Calculated properties

formula & system & functional & remark & result \\
\hline
OH-terminated amorphous HfO$_2$ (6.7 OH nm⁻²) & reaction O-H* + Hf(NMe2)4 → O-Hf(NMe2)3* + HNMe2 (Hf(NMe2)4 = tetrakis(dimethylamido)hafnium) at a full inhibitor layer of butyl(dimethylamino)dimethylsilane (bound by SiMe2(nBu)(NMe2) + H* → SiC6H15* + C2H7N; 2.5 per nm²), less one molecule per cell,, 1.19 nm² cell, gas at 10 Pa & transition-state theory on r2SCAN+rVV10 & not checked against measurements; one patch of a glass that a learned potential made; with estimated vibrations & Arrhenius activation energy E$_a$ with the adsorbed state as initial state, T = 250 °C 0.03 eV; log10 of the pre-exponential factor for the reaction from the adsorbed state in s⁻¹ at 250 °C 13.1; log k (base 10, k in s⁻¹) for the surface reaction from the adsorbed state at 250 °C 12.8; log10 of the rate constant of the reverse reaction in s⁻¹ at 250 °C 7.5; log10 of the reactive sticking coefficient at 250 °C -4.9 \\
OH-terminated amorphous SiO$_2$ (4.1 OH nm⁻²) & reaction C10H23Si* + H2 → C10H24Si + H* at a full inhibitor layer of (dimethylamino)dimethyl(octyl)silane (bound by SiMe2(nOct)(NMe2) + H* → SiC10H23* + C2H7N; 2.8 per nm²), 1.45 nm² cell, gas at 10 Pa & transition-state theory on optB88-vdW//r2SCAN+rVV10 & r2SCAN+rVV10 missed its lab check on layers' densities and losses; crowded by its periodic images; one patch of a glass that a learned potential made; the reference surface relaxed to a lower form; the slab has a lower form & Arrhenius activation energy E$_a$ with the adsorbed state as initial state, T = 250 °C 2.42 eV; log k (base 10, k in s⁻¹) for the surface reaction from the adsorbed state at 250 °C -12.4; log10 of the rate constant of the reverse reaction in s⁻¹ at 250 °C -1.6; log10 of the reactive sticking coefficient at 250 °C -26.2 \\
bare TiN(100) surface & reaction [C3H4F3S]* + Ru(EtCp)2 → EtCp* + [C3H4F3S]Ru(EtCp) (Ru(EtCp)2 = bis(ethylcyclopentadienyl)ruthenium) at a full inhibitor layer of CF3C2H4SH (bound by CF3C2H4SH → C3H4SF3* + ½ H2; 5.6 per nm²), less one molecule per cell,, 1.78 nm² cell, gas at 10 Pa & transition-state theory on rev-vdW-DF2//r2SCAN+rVV10 & not checked against measurements; from a constrained structure, not a true saddle; with estimated vibrations & Arrhenius activation energy E$_a$ with the adsorbed state as initial state, T = 250 °C 6.43 eV; log k (base 10, k in s⁻¹) for the surface reaction from the adsorbed state at 250 °C -48.5; log10 of the reactive sticking coefficient at 250 °C -61.9 \\
bare Ru(0001) & reaction HfCl4 → HfCl3* + Cl* at a full inhibitor layer of butylsilane (bound by SiH3(nBu) → SiC4H10* + H2; 6.3 per nm²), 1.57 nm² cell, gas at 10 Pa & transition-state theory on r2SCAN+rVV10 & not checked against measurements; from a constrained structure, not a true saddle; the inhibitors move aside, over an unknown barrier; the reference layer relaxed to a lower form; with estimated vibrations & Arrhenius activation energy E$_a$ with the adsorbed state as initial state, T = 250 °C 4.72 eV; log10 of the pre-exponential factor for the reaction from the adsorbed state in s⁻¹ at 250 °C 12.0; log k (base 10, k in s⁻¹) for the surface reaction from the adsorbed state at 250 °C -33.5; log10 of the reactive sticking coefficient at 250 °C -47.6 \\
pristine W(110) & reaction Hf(NMe2)4 → C8H23HfN4* + H* (by C-H scission; Hf(NMe2)4 = tetrakis(dimethylamido)hafnium) at a full inhibitor layer of (dimethylamino)dimethyl(3,3,3-trifluoropropyl)silane (bound by SiMe2(C2H4CF3)(NMe2) → SiC6H13NF3* + CH3*; 1.3 per nm²), less one molecule per cell,, 1.48 nm² cell, gas at 10 Pa & transition-state theory on r2SCAN+rVV10 & not checked against measurements; with estimated vibrations & Arrhenius activation energy E$_a$ with the adsorbed state as initial state, T = 250 °C 0.38 eV; log10 of the pre-exponential factor for the reaction from the adsorbed state in s⁻¹ at 250 °C 13.1; log k (base 10, k in s⁻¹) for the surface reaction from the adsorbed state at 250 °C 9.4; log10 of the rate constant of the reverse reaction in s⁻¹ at 250 °C 0.3; log10 of the reactive sticking coefficient at 250 °C 0.0 \\